Calculated properties

Formula  Case  Functional  Remark  Result
free pair of neutral molybdenum and lanthanum atoms  lowest electronic state found, head-on collision, vs. center-of-mass energy  scalar-relativistic ωB97M-V  not checked against measurements  classical turning point at 1000 eV 0.711 angstrom; classical turning point at 3000 eV 0.513 angstrom
free pair of neutral oxygen and rhenium atoms  lowest electronic state found, head-on collision, vs. center-of-mass energy  scalar-relativistic LDA  not checked against measurements  classical turning point at 300 eV 0.675 angstrom; classical turning point at 1000 eV 0.4791 angstrom; classical turning point at 3000 eV 0.3261 angstrom
free pair of neutral aluminum and iron atoms  lowest electronic state found, head-on collision, vs. center-of-mass energy  scalar-relativistic r2SCAN  not checked against measurements  classical turning point at 1 eV 1.721 angstrom; classical turning point at 3 eV 1.593 angstrom; classical turning point at 10 eV 1.368 angstrom; classical turning point at 30 eV 1.132 angstrom; classical turning point at 100 eV 0.883 angstrom; classical turning point at 300 eV 0.658 angstrom
an isolated pair of neutral Pd and Tl atoms  lowest electronic state found, head-on collision, by centre-of-mass energy  scalar-relativistic PBE0  not checked against measurements; lacks spin-orbit coupling, which matters here  classical turning point at 1 eV 2.024 angstrom; classical turning point at 3 eV 1.928 angstrom; classical turning point at 10 eV 1.751 angstrom; classical turning point at 30 eV 1.536 angstrom; classical turning point at 100 eV 1.263 angstrom; classical turning point at 300 eV 1.006 angstrom
an isolated pair of neutral H and As atoms  lowest electronic state found, head-on collision, by centre-of-mass energy  scalar-relativistic LDA  not checked against measurements  classical turning point at 1000 eV 0.1667 angstrom; classical turning point at 3000 eV 0.0858 angstrom
free pair of neutral potassium and zinc atoms  lowest electronic state found, head-on collision, vs. center-of-mass energy  scalar-relativistic PBE0  not checked against measurements  classical turning point at 1 eV 2.481 angstrom; classical turning point at 3 eV 2.068 angstrom; classical turning point at 10 eV 1.600 angstrom; classical turning point at 30 eV 1.270 angstrom; classical turning point at 100 eV 0.962 angstrom; classical turning point at 300 eV 0.717 angstrom
free pair of neutral boron and silicon atoms  lowest electronic state found, head-on collision, vs. center-of-mass energy  scalar-relativistic ωB97M-V  not checked against measurements  classical turning point at 1 eV 1.415 angstrom; classical turning point at 3 eV 1.340 angstrom; classical turning point at 10 eV 1.177 angstrom; classical turning point at 30 eV 0.933 angstrom; classical turning point at 100 eV 0.647 angstrom; classical turning point at 300 eV 0.4469 angstrom
an isolated pair of neutral H and C atoms  lowest electronic state found, head-on collision, by centre-of-mass energy  scalar-relativistic PBE0  not checked against measurements  classical turning point at 1 eV 0.745 angstrom; classical turning point at 3 eV 0.698 angstrom; classical turning point at 10 eV 0.594 angstrom; classical turning point at 30 eV 0.4559 angstrom; classical turning point at 100 eV 0.2846 angstrom; classical turning point at 300 eV 0.1495 angstrom
free pair of neutral cobalt and zirconium atoms  lowest electronic state found, head-on collision, vs. center-of-mass energy  scalar-relativistic ωB97M-V  not checked against measurements  classical turning point at 1 eV 1.627 angstrom; classical turning point at 3 eV 1.536 angstrom; classical turning point at 10 eV 1.389 angstrom; classical turning point at 30 eV 1.215 angstrom; classical turning point at 100 eV 0.995 angstrom; classical turning point at 300 eV 0.795 angstrom
free pair of neutral lithium and osmium atoms  lowest electronic state found, head-on collision, vs. center-of-mass energy  scalar-relativistic LDA  not checked against measurements  classical turning point at 300 eV 0.534 angstrom; classical turning point at 1000 eV 0.3512 angstrom; classical turning point at 3000 eV 0.2205 angstrom
an isolated pair of neutral Zn and Sn atoms  lowest electronic state found, head-on collision, by centre-of-mass energy  scalar-relativistic ωB97M-V  not checked against measurements  classical turning point at 1 eV 2.066 angstrom; classical turning point at 3 eV 1.892 angstrom; classical turning point at 10 eV 1.639 angstrom; classical turning point at 30 eV 1.384 angstrom; classical turning point at 100 eV 1.113 angstrom; classical turning point at 300 eV 0.879 angstrom
free pair of neutral oxygen and zinc atoms  lowest electronic state found, head-on collision, vs. center-of-mass energy  scalar-relativistic PBE0  not checked against measurements  classical turning point at 1 eV 1.391 angstrom; classical turning point at 3 eV 1.314 angstrom; classical turning point at 10 eV 1.173 angstrom; classical turning point at 30 eV 0.997 angstrom; classical turning point at 100 eV 0.769 angstrom; classical turning point at 300 eV 0.568 angstrom
free pair of neutral argon and zirconium atoms  lowest electronic state found, head-on collision, vs. center-of-mass energy  scalar-relativistic MP2  not checked against measurements  classical turning point at 1 eV 2.331 angstrom; classical turning point at 3 eV 2.015 angstrom; classical turning point at 10 eV 1.693 angstrom; classical turning point at 30 eV 1.390 angstrom; classical turning point at 100 eV 1.072 angstrom; classical turning point at 300 eV 0.809 angstrom
free pair of neutral bromine and ruthenium atoms  lowest electronic state found, head-on collision, vs. center-of-mass energy  scalar-relativistic PBE0  not checked against measurements  classical turning point at 1000 eV 0.639 angstrom; classical turning point at 3000 eV 0.4606 angstrom
free pair of neutral sulfur and germanium atoms  lowest electronic state found, head-on collision, vs. center-of-mass energy  scalar-relativistic r2SCAN  not checked against measurements  classical turning point at 1 eV 1.535 angstrom; classical turning point at 3 eV 1.491 angstrom; classical turning point at 10 eV 1.380 angstrom; classical turning point at 30 eV 1.205 angstrom; classical turning point at 100 eV 0.942 angstrom; classical turning point at 300 eV 0.710 angstrom
an isolated pair of neutral Ni and Zr atoms  lowest electronic state found, head-on collision, by centre-of-mass energy  scalar-relativistic CCSD(T)  not checked against measurements  classical turning point at 3000 eV 0.4187 angstrom
an isolated pair of neutral Ca and Au atoms  lowest electronic state found, head-on collision, by centre-of-mass energy  scalar-relativistic Hartree-Fock  not checked against measurements  classical turning point at 1000 eV 0.634 angstrom; classical turning point at 3000 eV 0.4476 angstrom
free pair of neutral calcium and iodine atoms  lowest electronic state found, head-on collision, vs. center-of-mass energy  scalar-relativistic Hartree-Fock  not checked against measurements  classical turning point at 1000 eV 0.610 angstrom; classical turning point at 3000 eV 0.4175 angstrom
an isolated pair of neutral La and Os atoms  lowest electronic state found, head-on collision, by centre-of-mass energy  scalar-relativistic PBE0  not checked against measurements  classical turning point at 1000 eV 0.765 angstrom; classical turning point at 3000 eV 0.566 angstrom
free pair of neutral cadmium and iodine atoms  lowest electronic state found, head-on collision, vs. center-of-mass energy  scalar-relativistic ωB97M-V  not checked against measurements  classical turning point at 1000 eV 0.731 angstrom; classical turning point at 3000 eV 0.527 angstrom
free pair of neutral silver and bismuth atoms  lowest electronic state found, head-on collision, vs. center-of-mass energy  scalar-relativistic ωB97M-V  not checked against measurements  classical turning point at 300 eV 1.026 angstrom; classical turning point at 1000 eV 0.768 angstrom; classical turning point at 3000 eV 0.564 angstrom
free pair of neutral beryllium and cesium atoms  lowest electronic state found, head-on collision, vs. center-of-mass energy  scalar-relativistic MP2  not checked against measurements  classical turning point at 1000 eV 0.3841 angstrom; classical turning point at 3000 eV 0.238 angstrom
free pair of neutral niobium and tin atoms  lowest electronic state found, head-on collision, vs. center-of-mass energy  scalar-relativistic r2SCAN  not checked against measurements  classical turning point at 1 eV 2.046 angstrom; classical turning point at 3 eV 1.945 angstrom; classical turning point at 10 eV 1.753 angstrom; classical turning point at 30 eV 1.507 angstrom; classical turning point at 100 eV 1.212 angstrom; classical turning point at 300 eV 0.944 angstrom
free pair of neutral phosphorus and tellurium atoms  lowest electronic state found, head-on collision, vs. center-of-mass energy  scalar-relativistic PBE0  not checked against measurements  classical turning point at 1000 eV 0.569 angstrom; classical turning point at 3000 eV 0.3827 angstrom